Crystal & Symmetry & Case & Method & Energy relative to the unstrained cell [meV/atom] & Mean in-plane stress, positive in tension [GPa] \\
\hline
AgPt5 & P4/mmm & +1.6% biaxial strain in the (100) plane & EAM (force field) & 6.288 & 3.994 \\